Calculations on a neutral F vacancy (site 1 of 2) in Rb2PdAgF6 (space group I4/mmm) (30-atom cell, from the pure elements) with DFT (r2SCAN) (remark: doubtful: it includes the strain energy of another functional's geometry) yield a ΔE$_f$ of 2.90 eV.
With hybrid DFT (HSE06), we obtain for the (11$\bar{2}$0) In$_4$PAsSb$_2$ surface (space group P3m1) (11.0 Å thick film) an E$_{vac}$ − E$_{VBM}$ of 5.08 eV.
Calculations on Zr$_2$Sn$_3$Se$_{10}$ (space group C2/m) with r²SCAN+D3(BJ) yield a length of lattice vector a of 23.29 Å, a unit cell dimension b of 3.807 Å and a c of 9.153 Å.
With r²SCAN+rVV10, we obtain for a sheet of GeBiGaTe4 (space group C2/m) (2 layers) a calculated energy band gap of 0.36 eV.
With DFT (PBEsol), we obtain for the (110) Zr$_2$PdAl surface (space group P4/mmm) (8.5 Å thick film) an electron work function of 3.86 eV.
With rVV10, we obtain for a neutral Pt vacancy (site 4 of 4) in Pt4SSe4Te3 (space group Pm) (24-atom cell) a D(E) averaged from about 0.4 eV below to about 0.4 eV above E$_F$ of 0.429 states/eV per atom.
With hybrid DFT (HSE06), we obtain for V$_\text{Sr}$[0] (3-fold site) in Sr$_5$Pd$_2$Sn (space group Fmmm) (32-atom simulation cell, with respect to the elemental phases) (remark: doubtful: it includes the strain energy of another functional's geometry) a ΔE$_f$ of 1.33 eV.
With rev-vdW-DF2, we obtain for Ti$_2$Mo$_2$Ru (space group I4/mmm) a D(E) averaged from about 0.2 eV below to about 0.2 eV above E$_F$ of 0.495 states/eV per atom.